Hf3ZrTiN5 in R3m, Se substituting for N (site 2 of 5), 1 in 20 | r2SCAN+rVV10+SOC (remark: doubtful: it includes the strain energy of another functional's geometry) | substitution energy: 5.29 eV
pyrite platinum pernitride, Br substitutional on Pt (BrPt), site fraction 1/8 | PET-OMat-S (machine-learned potential) | substitution energy: 5.24 eV